We ran hybrid DFT (HSE06) on Mg3Ga3Si2SbO14 (P321) and found that its calculated E_g (direct) is 5.000 eV and its hole effective mass (harmonic mean over directions) is 3.097 m0. When SnGe3 (P3m1) is calculated with DFT-PBEsol, the formation energy per atom is 0.08 eV/atom. We ran GFN1-xTB (tight binding) on AlB4N5 (I-4m2) (-0.5% biaxial strain in the (100) plane) and found that its V/N is 6.8 Å³ per atom. We ran OFR2 on MgRuIn (Amm2) ((001) biaxial strain, ε_∥ = -3.6%, ε_⊥ = 0) and found that its electronic DOS in a window of about ±0.2 eV centered on the Fermi energy is 0.392 states/eV per atom. When Fe5Ni6Si (C2/m) is calculated with DFT (r2SCAN), the V/N is 11.1 Å³ per atom. When TiV3C3 (R3m) (biaxial ε_∥ = -1.5%, (0001) plane) is calculated with DFT (r2SCAN), the out-of-plane strain ε_⊥ for the (0001) orientation is 1.105 %. Experiment gives MoGe2 (I4/mmm) a = 3.31 Å (MoSi2 type, high-temperature phase) and a density of 8.91 g/cm³ (β, MoSi2 type, X-ray). When C11b molybdenum digermanide is calculated with DFT (r2SCAN), the unit-cell parameter a is 3.319 angstrom, the cell parameter along the c axis is 8.194 angstrom, the density is 8.877 g/cc and the mean distance to the closest neighbouring atom is 2.664 angstrom. We ran GFN1-xTB (tight binding) on TaMo3S7Se (Cm) and found that its electronic DOS in a window of about ±0.4 eV centered on the Fermi energy is 0.431 states/eV per atom. When Nb2RuTi3 (P63/mmc) is calculated with PET-OMat-S (machine-learned potential), the min. optical phonon freq. at Γ (imag. as negative) is 117.9 cm⁻¹. We ran SevenNet-0 (machine-learned potential) on rutile VO2 (P42/mnm) (+2.4% shear strain between [110] and [001]) and found that its strain energy is 1.351 meV per atom and its shear stress is 0.328 GPa. When TiCo4Cu3 (I4/mmm) (at 9 GPa) is calculated with GAM (remark: doubtful), the V/N is 11.5 Å³ per atom. We ran r2SCAN+D3(BJ) on vacancy-ordered double perovskite rubidium hexabromopalladate (Fm-3m) and found that its calculated electronic band gap is 0.61 eV.